[HSE06 ΔSCF on r²SCAN+rVV10 geometries] a-HfO2 (6.7 OH/nm²), surface Hf atom (bonded to 6 O, and to Cl of the adsorbate; 3.1 Å below the adsorbate-free surface's top heavy atom) beside intact adsorbed GeCl4, coverage 0.84 per nm² (remark: its lab check passed, but had no case like this; one small patch, and a learned potential made the glass; its calibration, in a metal, may not carry over; at best metastable, as a reacted form is lower; less sure for a transition metal in a compound): core-level Hf 4f7/2 binding energy (from the vacuum level of the adsorbate-free surface, calibrated to one measured line) = 21.09 eV
[DFT-r2SCAN] interstitial Sc in amorphous La2O3, charge +3, mean over cells (remark: a learned potential made the glass; a saddle is unconfirmed): Bader charge of Sc (at the transition state of migration) = 1.98 e, net spin moment (at the transition state of migration) = 0.0 μB, distance from Sc to its nearest atom (at the transition state of migration) = 1.95 Å, strain energy of the glass (at the transition state of migration) = 9.24 eV
[RPBE] a Si dangling bond (backed by two Si and one O) near the interface of HfO2 on Si(001), 0.6 Å into the Si from interface 2, the lower (001) face of Si against HfO2, total charge 0, reaction: among the atoms of Si• + HF, a step that breaks Hf-F and O-Hf and forms Si-F (remark: one path at one site in one model; a more direct path may be much lower; the reactants have a lower arrangement; not checked against measurements): forward barrier = 0.47 eV
[DFT-r2SCAN] hexagonal Ru in P63/mmc, (0001) cleavage through a layer of substitutional Cd on Ru sites, 3.95 Cd per nm² or 1 per 4 primitive cells of the plane, neutral cell, cut between atomic planes 2.13 Å apart (remark: this method missed its lab check; r2SCAN probably overstates the clean faces' magnetism): change in the relaxed work of separation per Cd atom (its segregation energy from the crystal to the new surface, negative if it embrittles) = -2.34 eV, relative change in the relaxed work of separation (from the pure crystal's) = -25.8 %
[r²SCAN on PBEsol geometries] a-V3Si, melt-quenched, begun with parallel moments (remark: this functional tends to overestimate metals' moments; a learned potential made the glass): mean size of an atom's magnetic moment = 0.03 μB, largest size of an atom's magnetic moment = 0.57 μB
[PBEsol ΔSCF on r²SCAN+rVV10 geometries] α-quartz SiO2(10-10) with 7.6 vicinal silanols per nm², surface O atom (bonded to H and Si, and to Zr of the adsorbate; donating an H bond to O; level with the adsorbate-free surface's top heavy atom) beside intact adsorbed ZrCl4, coverage 0.76 per nm² (remark: its lab check passed, but had no case like this): core-level O 1s binding energy (from the vacuum level of the adsorbate-free surface, calibrated to one measured line) = 538.62 eV, core-level O 1s binding-energy shift (relative to the substrate's own line) = 0.55 eV
[RPBE on r²SCAN geometries] WC in P-6m2, Pd migration by the vacancy mechanism, on C's site, paired with a vacancy of C (remark: not checked against measurements; the host rearranges differently round the pair and the lone vacancy): solute-vacancy binding energy (positive if they attract) = 0.73 eV
[r²SCAN on HSE06 geometries] alpha-Al2O3, Zn_Al–Mg_Al pair, charge +1, spin 3/2, about C1 symmetry, nucleus: O with 3 Al at 1.84 to 1.96 Å and 1 Zn at 1.93 Å, 6.58 Å from the atom with the most spin: quadrupole coupling eQVzz/h of ¹⁷O = -4.43 MHz, net spin on the atom (in its Voronoi cell) = 0.165 electrons
[transition-state theory with Eckart tunneling on PBE0-D3(BJ)//ωB97X-D3(BJ)] ligand-exchange pathway from HfI4 + TiCl4 to HfClI3 + TiCl3I in the gas phase (remark: not checked against measurements; a lower saddle may exist; overstated, as the saddle lies below the reactants): log10 of the rate constant in cm³ molecule⁻¹ s⁻¹ (100 °C, high-pressure limit) = -13.7, log10 of the rate constant in cm³ molecule⁻¹ s⁻¹ (200 °C, high-pressure limit) = -14.0, log10 of the rate constant in cm³ molecule⁻¹ s⁻¹ (300 °C, high-pressure limit) = -14.2, log10 of the rate constant in cm³ molecule⁻¹ s⁻¹ (400 °C, high-pressure limit) = -14.3
[r²SCAN on r²SCAN+rVV10 geometries] clean (001) face of TiSi2 in the C54 structure, intact adsorbed C2H2, coverage 0.64 per nm² (remark: the thin slab distorts; the surface is metastable, as it has a lower form): work function with the adsorbate = 3.76 eV
[B3LYP-D4/C-PCM] the first intermediate in the aqueous cleavage of the Ge-Si bond of Ge(SiH3)(OH)2-SiH3 (a cluster model of SiGe) by OH⁻, 6 further explicit waters, etchant at 1 mol/L, associative path; at this point: adduct: Ge-Si distance (bond to the leaving group) = 2.401 Å
[r²SCAN with HSE06 band edges] beta-Ga2O3, C_O, on the 4i site with 3 Ga neighbours at a mean 1.87 Å (remark: an unsure finite-size correction; the host's gap may be too narrow): transition level above valence band (+6/+4) = 1.51 eV, transition level below conduction band (+6/+4) = 2.69 eV
[HSE06 ΔSCF on r²SCAN geometries] rutile GeO2 in P42/mnm, Os_Ge, charge +2, atom: O with 2 Ge at 1.90 to 1.97 Å and 1 Os at 1.92 Å, 1.9 Å from the defect (remark: such values missed their lab check): core-level O 1s binding-energy shift (relative to the perfect crystal) = 0.93 eV
[RPBE on rescaled r²SCAN geometries] hexagonal VSi2 in P6222, unsupported (10-11) film with a thickness of 0.74 nm, made, 16 atomic layers, both faces Si-terminated and cut 0.60 Å above the next Si layer, 300 K, current along [11-2-3] (remark: not checked against measurements; functionals differ widely on its moments): ballistic conductance per width = 2.59 G₀/nm, ballistic conductance per cross-sectional area = 0.268 ×10¹⁵ S/m², ratio to the bulk's ballistic conductance per area = 0.599, ratio to the bulk's conductivity (at the same constant relaxation time) = 0.246, share of the ballistic conductance in the majority spin channel = 49 %
[rev-vdW-DF2] pristine Mo(110) slab, band of the antisymmetric stretch of H bonded to Mo and Si (mixed with the symmetric stretch of H bonded to Mo and Si; 2 modes per cell) at the reacting site after the step SiH2Cl2 → SiH2Cl* + Cl*, 1.1 nm² cell (remark: not checked against measurements; the product may have lower forms): infrared intensity (per cell, field normal to the surface) = 11 km/mol
[r²SCAN+rVV10] pristine Rh(111) slab, band of the antisymmetric Hf-Cl stretch of Cl bonded to Hf and Rh (one mode per cell) at the reacting site after the step HfCl4 → HfCl3* + Cl*, 1.0 nm² cell (remark: the product may have lower forms): mean length of the stretching bonds = 2.401 Å
[dielectric-dependent range-separated hybrid r²SCAN] adatom of Ni on free-standing puckered monolayer SnSe: most stable charge with Fermi level in mid gap = 0.00 e, highest stable charge = 2 e, lowest stable charge = -1 e
[DD-PBE0 on HSE06 geometries] wurtzite GaN, Mn_Ga–As_N pair, charge -1, spin 5/2, about C3v symmetry, nucleus: Ga with 4 N at 1.96 to 1.98 Å, 5.66 Å from the atom with the most spin: quadrupole coupling eQVzz/h of ⁶⁹Ga = 9.41 MHz, net spin on the atom (in its Voronoi cell) = 0.005 electrons
[DFT-HSE06] Al_i (intralayer) in free-standing monolayer 2H-MoSe2 (remark: the same atoms are lower as another defect; not checked against measurements): formation energy when neutral (from fcc Al) = 3.70 eV
[binary-encounter-Bethe (BEB) theory on Hartree-Fock orbitals with an ωB97M-V threshold] gaseous CN, name: cyano radical (remark: not checked against measurements): electron-impact ionization rate coefficient (Maxwellian electrons, kT = 2 eV) = 1.7e-17 m³/s
[HSE06 on r²SCAN geometries] hexagonal SiC in P63mc, Mg_Si at the Si core of the basal-plane 90° Shockley partial dislocation, 4H polytype, Burgers vector 1/3⟨1-100⟩, line along ⟨11-20⟩, glide plane (0001), core structure: glide set, with the double-period reconstruction, one defect per 12.3 Å of line (remark: the same calculation in r2SCAN missed its lab check in Si): binding energy to the dislocation (positive if they attract, Fermi level at mid-gap, charge 0 at the core and -2 in the bulk) = 1.78 eV, binding energy to the dislocation (positive if they attract, charge +1) = 3.68 eV, binding energy to the dislocation (positive if they attract, charge 0) = 3.09 eV, binding energy to the dislocation (positive if they attract, charge -2) = 1.26 eV
[r²SCAN+rVV10] bare buckled-dimer Si(100), p(2×2) cell, following nitrogen adsorption to 10.2 × 10¹⁴ cm⁻², 1.18 nm² cell (remark: a rebuilt layer, which a real surface needn't reach): mean Bader charge before the modification (surface Si bonded to 2 N of the added atoms) = -0.01 e, mean length of the intact back bonds to Si before the modification (surface Si bonded to 2 N of the added atoms) = 2.355 Å, mean length of the intact back bonds to Si after the modification (surface Si bonded to 2 N of the added atoms) = 2.357 Å
[binary-encounter-Bethe (BEB) theory on Hartree-Fock orbitals with an ωB97M-V threshold] gaseous Si(iBu)Cl3, name: trichloro(isobutyl)silane (remark: this method missed its lab check): peak total electron-impact ionization cross section = 21.6 Å²
[rev-vdW-DF2//r²SCAN+rVV10] H/Ge(111) at a coverage of one H on every top-layer Ge atom, etch step (*Ge)GeHF2 + HF(g) + H2O(g) → *GeH + GeHF3(g) + H2O(g) (HF breaking the last Ge-Ge back bond, with H2O as the proton's relay), 1.25 nm² cell (remark: not checked against measurements): co-adsorption energy of both molecules before reaction (negative if bound) = -0.89 eV, reaction energy (from the separated reactants to the separated products) = 0.15 eV, reaction energy (from the separated reactants to the adsorbed products, before desorption) = -0.20 eV, desorption energy of both gaseous products = 0.36 eV
[HSE06 (partly with r²SCAN force constants) + T-matrix and Boltzmann transport] zinc-blende BP in F-43m, H_P, charge +2, H relaxed off the site, no free-carrier scattering (remark: the same calculation in r2SCAN missed its lab check on dopants that give free carriers; from a small supercell, whose images affect the defect strongly): lattice thermal conductivity at 300 K (1e17 defects/cm³) = 532 W/(m K), lattice thermal conductivity at 300 K (1e18 defects/cm³) = 503 W/(m K), lattice thermal conductivity at 300 K (1e19 defects/cm³) = 358 W/(m K), lattice thermal conductivity at 300 K (1e20 defects/cm³) = 143 W/(m K)
[DFT-r2SCAN] diffusion of the pair of substitutional As and a vacancy on Si sites along the coincidence interface of tetragonal WSi2(110) with Ti-terminated TiN(111), matched at 4:9 surface cells, rotated by 0.2°, TiN strained by 1.2% and 0.4% (remark: this method missed its lab check; an idealized interface): segregation energy from the same defect in bulk WSi2 (negative if bound) = -1.05 eV
[DFT-PBEsol] a single Hf adatom on Al(100) (remark: the same calculation in r2SCAN+rVV10 missed its lab check on barriers): hopping diffusion barrier in the easiest direction = 0.713 eV, barrier for exchange with a surface atom = 0.163 eV
[rev-vdW-DF2] the reaction Ir(cod)(Cp)* → Ir(Cp)* + cod* on Ir(111) precovered with 7.4 O per nm², 1.61 nm² cell, cod: 1,5-cyclooctadiene (remark: DFT didn't follow the whole path): Ir-C distance in the transition state (breaking bond) = 2.71 Å, magnitude of the transition state's imaginary frequency (rigid slab) = 20 cm-1, net Bader charge on the adsorbate in the transition state = 1.20 e, zero-point correction to the forward barrier = 0.01 eV
[ωB97X-D3(BJ)] transition state of the gas-phase oxidative addition TaHCp2 + GeH4 → TaH2(GeH3)Cp2, triplet path, step 1 of 2: Ge-H distance (bond that the reaction breaks) = 1.59 Å, Ge-H Mayer bond order (bond that the reaction breaks) = 0.68, Ta-Ge distance (bond that the reaction forms) = 3.06 Å, Ta-Ge Mayer bond order (bond that the reaction forms) = 0.36, Ta-H distance (bond that the reaction forms) = 2.03 Å, Ta-H Mayer bond order (bond that the reaction forms) = 0.27
[DFT-HSE06] near-interface Si vacancy in SiO2/Si0.5Ge0.5(001) with the Si0.5Ge0.5 strained to match Si, 7.9 Å into the Si0.5Ge0.5 from interface 1, at a site bonded to 2 Ge + 2 Si, Fermi level at the VBM of Si0.5Ge0.5, against Si (remark: one site in one model; not checked against measurements): formation energy (charge 0) = 3.19 eV, formation energy (charge -1) = 3.44 eV, formation energy (charge -2) = 3.94 eV
[DFT-HSE06] As dangling bond backed by one each of Al, Ga and In, with an Br atom added, near the interface of Al2O3 on As-terminated In0.5Ga0.5As(001), 0.8 Å into the In0.5Ga0.5As from interface 2, the lower As-terminated (001) face of In0.5Ga0.5As against Al2O3 (remark: one site in one model; the passivant doesn't stay bonded at the defect; the defect moves or rebonds away from this site; this method missed its lab check): isotropic As-75 hyperfine coupling of the atom with the most spin (charge state -1) = 486.6 MHz
[B2GP-PLYP-D3(BJ)//ωB97X-D3(BJ)] electron-impact dissociative ionization of gaseous SnCl3(hfac) to neutral SnCl3 and a rearranged hfac⁺ cation, with 2 electrons leaving, hfac: hexafluoroacetylacetonato (remark: not checked against measurements): thermochemical threshold energy at 0 K = 13.18 eV